DFT results

amorphous Al2O3, reaction Al-O + CH3OH → Al-OCH3 + H-O of one molecule with one Al-O bond, at one 1.91 Å bond picked as typical, with the attacked Al bonded to 5 O, and the leaving O to 4 Al at angles of 91°, 92° and 156° to the bond, in the product | r2SCAN+rVV10 (remark: a learned potential made the glass; other bonds change too; the attacked bond doesn't fully break) | d(Al–O) between the attacked and leaving atoms 1.94 Å | d(Al–O) between the attacked atom and the O from the molecule 1.91 Å | distance of the transferred hydrogen atom from the molecule's oxygen atom 2.15 Å | r(leaving O···transferred H) 0.98 Å